Calculated properties

the Ba-Sn-Bi compound Ba<sub>4</sub>Sn<sub>2</sub>Bi<sub>5</sub> (P2/m) was studied in HISS, where its density of states within about 0.4 eV of the Fermi energy equals 0.345 states/eV per atom.
Within r2SCAN meta-GGA, a neutral zirconium-on-platinum antisite defect (site 2 of 4) in ZrTi<sub>3</sub>Pt<sub>4</sub>Si<sub>4</sub> (zirconium titanium platinum silicide) (Pm) (24-atom supercell) is found to have a density of states within about 0.4 eV of the Fermi energy of 0.479 states/eV per atom.